Relaxed structures from a DFT study of interstitial O at the P core of the 30° Shockley partial in InP (F-43m)

They can include metastable forms and reference structures, such as a clean host or a free molecule. Learned potentials proposed many of the starting structures, and made any amorphous part.

The defect in the dipole's cell (In288OP288), relaxed in r2SCAN:
577
Lattice="22.3452 -20.4671 0.9988 21.172 20.4671 -0.9253 0 0 16.707" pbc="T T T"
P 13.004 9.768 -0.416
In 15.429 10.613 -0.286
In 29.913 10.655 -0.327
P 15.464 13.184 -0.261
P 17.888 6.372 -0.24
P 25.144 6.378 -0.188
In 20.302 7.218 -0.195
In 27.542 7.235 -0.241
P 20.284 9.775 -0.209
P 27.518 9.783 -0.243
In 22.697 10.627 -0.197
P 22.703 13.183 -0.157
In 17.89 14.03 -0.175
In 25.113 14.04 -0.184
In 25.208 3.827 -0.126
P 17.956 16.593 -0.085
P 25.135 16.591 -0.097
In 22.954 0.417 0.029
In 20.384 17.463 -0.05
In 27.993 -2.994 0.245
In 13.538 -3.016 0.269
P 32.972 -3.757 0.384
In 11.184 -6.547 0.506
In 32.947 -6.352 0.486
P 11.221 -4.045 0.517
P 8.744 -7.28 0.639
In 6.361 -2.998 0.76
In 35.416 -2.974 0.833
P 6.365 -0.443 0.934
In 4.043 0.466 1.032
P 42.908 -0.443 1.115
P 35.649 -0.42 1.242
In 40.529 0.428 1.157
P 4.397 3.005 1.251
In 6.865 3.814 1.311
P 6.918 6.38 1.418
In 35.962 3.921 1.514
P 35.98 6.455 1.57
In 9.362 7.184 1.589
P 9.947 -0.647 1.703
P 11.884 2.907 1.671
P 33.547 3.153 1.726
P 14.241 6.37 1.744
In 31.143 7.302 1.716
P 31.136 9.838 1.746
In 11.795 10.646 1.654
In 14.291 3.804 1.809
P 28.763 6.398 1.842
In 16.662 7.215 1.837
P 16.654 9.779 1.813
P 19.181 2.972 1.936
In 28.803 3.849 1.905
P 21.524 6.375 1.901
In 23.931 7.227 1.9
P 23.907 9.78 1.889
In 19.073 10.625 1.877
In 26.313 10.636 1.853
P 19.095 13.187 1.915
P 26.311 13.185 1.891
In 21.513 14.042 1.941
In 12.258 0.377 2.005
P 26.422 2.971 1.968
In 21.587 3.819 1.964
P 21.566 16.6 2.032
In 23.983 17.471 2.014
P 31.313 -0.454 2.077
P 16.937 -0.431 2.12
P 24.184 -0.442 2.119
In 19.332 0.42 2.104
In 26.571 0.421 2.094
In 33.548 0.675 2.146
P 19.518 -17.483 2.291
In 21.933 -16.614 2.251
P 22.003 -14.057 2.336
In 24.423 -13.206 2.344
In 21.998 -6.39 2.339
P 21.934 -3.836 2.263
In 17.097 -2.98 2.282
In 24.341 -2.994 2.273
In 17.217 -13.176 2.399
P 17.209 -10.631 2.434
P 24.445 -10.646 2.371
In 19.618 -9.785 2.377
In 26.867 -9.807 2.416
P 19.59 -7.234 2.36
P 26.858 -7.244 2.384
In 14.756 -6.396 2.441
P 14.712 -3.85 2.381
P 29.239 -3.84 2.364
In 31.661 -2.991 2.423
P 31.726 -10.698 2.548
In 29.28 -6.408 2.459
In 9.979 -3.109 2.515
In 12.382 -9.808 2.578
P 12.366 -7.272 2.626
P 34.164 -7.236 2.599
In 7.543 -6.426 2.738
In 36.6 -6.424 2.818
P 7.563 -3.885 2.801
P 36.66 -3.854 2.905
In 7.812 0.408 2.863
In 39.111 -3.023 3.013
P 2.936 -0.437 3.13
P 39.356 -0.468 3.24
In 0.561 0.436 3.167
In 36.998 0.412 3.31
P 8.133 2.926 3.384
P 37.112 2.975 3.564
In 10.604 3.715 3.712
P 10.582 6.307 3.699
In 34.779 7.301 3.674
In 32.344 4.013 3.819
P 32.351 6.528 3.809
In 13 7.196 3.817
P 13.008 9.778 3.763
In 29.929 10.674 3.849
P 15.532 2.969 3.939
P 17.891 6.376 3.939
In 27.55 7.252 3.934
P 27.529 9.801 3.934
In 15.433 10.623 3.893
P 15.462 13.194 3.919
P 30.02 2.988 3.986
In 17.948 3.815 4.009
In 25.207 3.829 4.049
P 25.152 6.382 3.987
In 20.305 7.222 3.984
P 20.291 9.782 3.967
In 22.704 10.637 3.981
P 22.723 13.195 4.019
In 17.89 14.033 4.007
In 25.136 14.059 3.994
P 22.813 2.971 4.064
P 17.953 16.595 4.106
P 25.195 16.615 4.073
In 20.382 17.46 4.133
P 27.742 -0.457 4.215
P 13.277 -0.441 4.226
P 20.573 -0.433 4.193
In 15.685 0.419 4.187
In 22.965 0.419 4.193
In 30.099 0.428 4.16
P 23.121 -17.474 4.334
In 25.552 -16.614 4.346
In 20.71 -2.984 4.34
In 18.342 -16.612 4.393
P 25.626 -14.054 4.433
In 20.808 -13.201 4.432
P 23.213 -7.241 4.434
In 18.375 -6.384 4.447
P 18.312 -3.833 4.373
P 25.57 -3.846 4.379
In 13.478 -2.987 4.448
In 27.984 -3.005 4.427
P 18.396 -14.058 4.474
In 28.058 -13.219 4.497
P 28.089 -10.651 4.512
P 20.818 -10.645 4.463
In 16.004 -9.779 4.53
In 23.233 -9.799 4.457
P 15.973 -7.235 4.522
In 25.629 -6.404 4.462
P 13.6 -10.632 4.646
In 30.519 -9.817 4.619
P 30.529 -7.236 4.565
P 32.983 -3.761 4.561
In 11.13 -6.35 4.691
In 32.951 -6.356 4.662
P 11.075 -3.787 4.71
P 8.743 -7.25 4.818
In 6.444 -2.987 4.932
In 35.442 -3.011 4.995
P 6.692 -0.431 5.035
In 4.278 0.427 5.157
P 42.883 -0.446 5.313
In 33.547 0.671 5.33
P 35.779 -0.47 5.396
In 40.504 0.43 5.368
P 4.44 2.986 5.413
In 6.893 3.806 5.471
P 6.932 6.378 5.578
In 35.973 3.923 5.662
P 35.982 6.457 5.742
In 9.369 7.191 5.766
In 11.797 10.652 5.833
P 11.859 2.909 5.864
P 33.568 3.133 5.864
P 14.239 6.362 5.928
In 31.14 7.318 5.918
P 31.135 9.852 5.931
In 14.276 3.79 6.004
P 28.761 6.406 6.018
In 16.659 7.213 6.016
P 16.656 9.779 5.989
In 26.318 10.645 6.031
P 19.187 2.976 6.115
P 26.419 2.973 6.144
In 21.592 3.823 6.143
In 28.798 3.856 6.058
P 21.529 6.379 6.078
In 23.935 7.232 6.074
P 23.912 9.786 6.066
In 19.077 10.625 6.053
P 19.105 13.187 6.089
P 26.321 13.195 6.074
In 21.524 14.047 6.114
P 31.436 -0.409 6.228
P 21.592 16.605 6.201
In 24.015 17.48 6.18
P 16.953 -0.43 6.269
P 24.17 -0.443 6.3
In 12.025 0.368 6.325
In 19.344 0.423 6.259
In 26.553 0.422 6.293
In 21.935 -16.615 6.431
P 21.93 -3.836 6.439
In 17.08 -2.98 6.447
P 19.517 -17.481 6.471
P 22.004 -14.058 6.513
In 24.424 -13.203 6.522
P 24.448 -10.643 6.547
P 19.586 -7.233 6.536
In 21.995 -6.39 6.516
P 14.689 -3.837 6.539
P 29.256 -3.827 6.538
In 24.337 -2.995 6.451
In 17.219 -13.174 6.573
P 17.209 -10.629 6.61
In 19.618 -9.784 6.554
In 26.871 -9.803 6.592
P 26.866 -7.239 6.56
In 14.751 -6.383 6.608
In 29.289 -6.398 6.635
In 31.677 -2.956 6.589
P 31.729 -10.692 6.724
In 12.373 -9.776 6.729
P 12.349 -7.234 6.751
P 34.165 -7.231 6.778
In 7.553 -6.406 6.929
In 9.946 -2.941 6.896
In 36.598 -6.416 7.003
P 7.568 -3.869 7.014
P 36.648 -3.845 7.103
In 39.095 -3.005 7.195
P 3.032 -0.427 7.237
In 7.851 0.416 7.2
In 0.637 0.431 7.3
P 39.276 -0.444 7.436
In 36.904 0.476 7.538
P 10.092 -0.547 7.635
P 8.094 2.97 7.579
P 37.098 3.017 7.746
In 34.77 7.304 7.841
In 10.568 3.722 7.896
P 10.579 6.317 7.879
P 13.01 9.781 7.94
In 32.35 3.92 7.975
P 32.364 6.461 7.977
In 12.996 7.199 7.995
In 29.917 10.677 8.03
P 15.548 2.963 8.119
P 17.895 6.383 8.117
In 27.545 7.244 8.113
P 20.292 9.784 8.146
P 27.523 9.793 8.112
In 15.436 10.621 8.068
P 15.47 13.191 8.092
P 22.814 2.971 8.242
P 29.999 3.007 8.155
In 17.952 3.824 8.188
In 25.209 3.831 8.226
P 25.147 6.382 8.165
In 20.309 7.226 8.16
In 22.705 10.638 8.158
P 22.719 13.195 8.198
In 17.898 14.035 8.177
In 25.13 14.059 8.174
In 30.183 0.471 8.285
P 17.968 16.598 8.267
P 25.177 16.613 8.262
In 20.399 17.465 8.298
P 13.432 -0.453 8.386
P 20.562 -0.433 8.365
P 27.807 -0.44 8.375
In 15.787 0.413 8.379
In 22.953 0.418 8.37
P 23.142 -17.477 8.502
In 25.574 -16.625 8.507
P 18.299 -3.832 8.541
In 20.7 -2.984 8.513
In 18.343 -16.607 8.573
P 18.397 -14.053 8.65
P 25.635 -14.062 8.601
In 20.811 -13.199 8.608
P 20.823 -10.644 8.637
In 23.237 -9.796 8.633
P 23.218 -7.238 8.608
In 18.365 -6.382 8.62
In 25.634 -6.399 8.636
P 25.579 -3.839 8.552
In 27.993 -2.993 8.597
In 28.067 -13.225 8.661
P 28.091 -10.655 8.685
In 15.993 -9.78 8.702
P 15.961 -7.234 8.692
P 30.528 -7.236 8.743
P 32.972 -3.757 8.738
In 13.499 -2.99 8.65
P 13.582 -10.62 8.807
In 30.52 -9.817 8.795
In 32.948 -6.351 8.84
In 11.17 -6.444 8.889
P 11.148 -3.929 8.92
P 8.75 -7.258 9.001
In 6.415 -2.971 9.127
In 35.416 -2.974 9.185
P 6.554 -0.414 9.271
P 42.934 -0.44 9.449
In 4.185 0.44 9.376
In 40.549 0.429 9.502
P 35.645 -0.419 9.593
P 4.417 2.996 9.603
In 6.867 3.831 9.655
P 6.921 6.396 9.764
In 35.961 3.923 9.862
P 35.979 6.457 9.911
In 9.365 7.195 9.944
P 11.856 2.9 10.025
In 11.797 10.651 10.01
P 33.547 3.154 10.077
P 14.238 6.36 10.101
In 31.143 7.306 10.068
P 31.137 9.841 10.098
In 14.269 3.786 10.171
P 28.763 6.4 10.194
In 16.656 7.213 10.192
P 16.654 9.779 10.167
P 23.908 9.783 10.244
In 19.073 10.627 10.23
In 26.314 10.639 10.208
P 19.19 2.977 10.294
P 26.423 2.972 10.32
In 21.593 3.825 10.32
In 28.803 3.85 10.258
P 21.528 6.38 10.256
In 23.934 7.23 10.254
P 19.098 13.189 10.268
P 26.312 13.186 10.251
In 21.516 14.046 10.292
P 31.31 -0.454 10.429
In 12.1 0.34 10.406
In 26.571 0.421 10.443
P 21.574 16.604 10.383
In 23.994 17.477 10.365
P 17.001 -0.434 10.477
P 24.184 -0.441 10.464
In 19.376 0.426 10.455
In 33.545 0.676 10.498
P 19.528 -17.482 10.641
In 21.945 -16.618 10.599
P 21.933 -3.835 10.607
In 17.094 -2.983 10.633
In 24.34 -2.993 10.622
P 22.009 -14.06 10.686
In 17.217 -13.175 10.748
In 24.43 -13.211 10.692
P 24.448 -10.65 10.722
In 19.617 -9.784 10.726
P 19.588 -7.234 10.704
P 26.859 -7.246 10.736
In 21.996 -6.389 10.688
P 14.708 -3.849 10.735
P 29.239 -3.84 10.717
P 17.208 -10.63 10.778
In 26.87 -9.811 10.766
In 14.758 -6.391 10.794
In 29.28 -6.408 10.812
In 31.661 -2.991 10.776
P 31.728 -10.689 10.903
In 12.38 -9.796 10.922
P 12.365 -7.261 10.973
P 34.166 -7.231 10.953
In 9.982 -3.054 11.031
In 7.543 -6.421 11.104
In 36.602 -6.421 11.171
P 7.569 -3.887 11.184
P 36.662 -3.852 11.257
In 39.113 -3.021 11.361
In 7.766 0.441 11.374
P 2.974 -0.43 11.452
In 0.589 0.433 11.498
P 39.358 -0.466 11.579
P 10.06 -0.578 11.654
In 36.999 0.414 11.655
P 8.079 2.977 11.757
P 37.113 2.977 11.911
In 34.782 7.289 12.018
In 10.562 3.706 12.059
P 10.574 6.304 12.053
P 13.006 9.772 12.117
In 32.343 4.01 12.171
P 32.351 6.524 12.159
In 12.992 7.187 12.17
In 15.429 10.619 12.247
In 29.93 10.665 12.205
P 15.539 2.962 12.291
P 30.018 2.986 12.338
P 17.89 6.378 12.293
P 25.153 6.382 12.341
In 20.303 7.223 12.337
In 27.551 7.248 12.287
P 20.287 9.781 12.321
P 27.528 9.795 12.287
In 22.7 10.635 12.334
P 15.459 13.191 12.272
In 25.125 14.055 12.349
P 22.819 2.971 12.418
In 17.946 3.819 12.363
In 25.211 3.829 12.402
P 22.714 13.192 12.374
In 17.887 14.031 12.358
P 25.174 16.61 12.437
P 20.599 -0.434 12.549
In 15.766 0.414 12.543
In 22.984 0.42 12.547
In 30.096 0.426 12.513
P 17.947 16.594 12.457
In 20.375 17.461 12.479
P 27.738 -0.457 12.568
P 13.416 -0.441 12.572
P 23.126 -17.475 12.686
In 18.344 -16.612 12.741
In 25.556 -16.618 12.692
P 18.324 -3.84 12.717
P 25.568 -3.847 12.73
In 20.719 -2.985 12.69
P 18.396 -14.057 12.824
P 25.629 -14.056 12.783
In 20.809 -13.201 12.78
In 28.059 -13.217 12.848
P 20.817 -10.644 12.813
In 23.233 -9.799 12.807
P 23.211 -7.241 12.784
In 18.38 -6.388 12.797
In 25.628 -6.405 12.813
In 13.507 -2.966 12.825
In 27.982 -3.006 12.78
P 28.089 -10.649 12.867
In 16.007 -9.788 12.878
P 15.982 -7.246 12.867
P 30.529 -7.235 12.92
P 32.984 -3.759 12.914
P 13.605 -10.647 12.979
In 30.519 -9.816 12.975
In 32.951 -6.355 13.016
In 11.157 -6.401 13.079
P 8.752 -7.263 13.175
P 11.136 -3.868 13.154
O 10.286 -0.501 13.229
In 6.419 -2.989 13.293
In 35.443 -3.009 13.347
P 6.566 -0.431 13.469
P 42.878 -0.444 13.638
In 4.188 0.436 13.556
P 35.782 -0.468 13.745
In 40.499 0.431 13.707
In 33.547 0.669 13.679
P 4.412 2.993 13.781
In 6.861 3.828 13.841
P 6.919 6.392 13.945
In 35.974 3.919 14.013
P 35.982 6.453 14.092
In 9.364 7.185 14.12
P 11.808 2.855 14.204
P 33.568 3.13 14.216
In 11.795 10.648 14.186
In 14.24 3.74 14.346
P 14.22 6.324 14.277
In 31.139 7.303 14.272
P 16.645 9.762 14.342
P 31.137 9.835 14.284
In 28.798 3.85 14.412
P 21.528 6.377 14.43
P 28.759 6.398 14.372
In 16.639 7.193 14.368
In 23.933 7.227 14.427
P 23.906 9.78 14.419
In 19.065 10.614 14.407
In 26.312 10.633 14.382
P 19.092 13.176 14.443
P 26.308 13.181 14.426
In 11.909 0.283 14.55
P 19.193 2.974 14.465
P 26.419 2.969 14.498
In 21.595 3.823 14.495
In 21.508 14.037 14.467
In 23.977 17.472 14.534
P 17.014 -0.442 14.626
P 31.436 -0.409 14.581
In 19.385 0.423 14.622
P 21.562 16.596 14.555
P 24.172 -0.444 14.662
In 26.554 0.419 14.651
P 19.513 -17.48 14.823
In 21.931 -16.613 14.78
P 21.932 -3.837 14.793
In 17.113 -2.99 14.8
In 24.338 -2.996 14.805
P 22.002 -14.055 14.864
In 17.219 -13.177 14.925
In 24.422 -13.202 14.87
P 24.446 -10.642 14.899
In 19.618 -9.786 14.907
In 26.87 -9.804 14.947
P 19.588 -7.235 14.89
P 26.864 -7.239 14.913
In 21.996 -6.391 14.869
P 14.735 -3.868 14.886
P 29.255 -3.826 14.892
In 31.676 -2.956 14.942
P 17.208 -10.632 14.963
In 14.773 -6.408 14.962
In 29.287 -6.397 14.989
P 31.727 -10.697 15.08
In 12.391 -9.838 15.081
P 12.391 -7.312 15.103
P 34.163 -7.234 15.132
In 7.541 -6.433 15.275
In 9.937 -3.049 15.283
In 36.596 -6.418 15.356
P 7.537 -3.895 15.37
P 36.646 -3.846 15.456
In 39.092 -3.005 15.547
P 2.935 -0.433 15.605
In 7.658 0.404 15.626
In 0.564 0.438 15.656
P 39.277 -0.443 15.783
In 36.904 0.476 15.89
P 8.068 2.943 15.935
P 37.095 3.018 16.101
P 9.892 -0.623 16.184
In 10.555 3.691 16.243
P 10.569 6.291 16.233
In 34.775 7.286 16.202
In 32.35 3.914 16.329
P 32.365 6.455 16.332
In 12.988 7.184 16.341
P 15.539 2.948 16.461
P 29.999 3.004 16.51
In 17.945 3.812 16.532
P 13.418 -0.494 16.632
In 30.184 0.468 16.641
P 22.813 2.968 16.596
P 20.565 -0.435 16.742
P 27.808 -0.441 16.733
In 15.77 0.394 16.679
P 23.12 -17.473 16.86
In 18.34 -16.607 16.926
In 25.549 -16.61 16.865
P 18.312 -3.835 16.906
P 25.578 -3.839 16.908
In 20.71 -2.986 16.872
P 18.395 -14.053 17.005
P 25.624 -14.051 16.958
In 20.809 -13.199 16.961
In 28.058 -13.221 17.027
P 28.088 -10.652 17.045
P 20.82 -10.643 16.992
In 23.235 -9.796 16.987
P 23.217 -7.238 16.963
In 18.373 -6.386 16.98
In 25.633 -6.399 16.99
In 15.997 -9.789 17.061
In 30.518 -9.818 17.149
P 15.971 -7.243 17.056
P 30.527 -7.237 17.096
P 13.591 -10.642 17.174
